Simulation summary

DyCoSn (space group Pnma) / Meep, on r2SCAN / wire-grid polarisation extinction ratio for 193 nm light 19.1 dB / WGP transmittance at 193 nm 30 %
Tb2Rh3Sn5 (space group Cmc21) / Meep, on r2SCAN / wire-grid polarisation extinction ratio for 193 nm light 18.9 dB / WGP transmittance at 193 nm 31 %
Cu2ScO4 (space group C2/c) / Meep, on r2SCAN+U with the gap of HSE06 / wire-grid polarisation extinction ratio for 193 nm light 15.7 dB / WGP transmittance at 193 nm 41 %
Ta3Ni7 (space group P-1) / Meep, on r2SCAN+rVV10 / wire-grid polarisation extinction ratio for 193 nm light 17.0 dB / WGP transmittance at 193 nm 33 %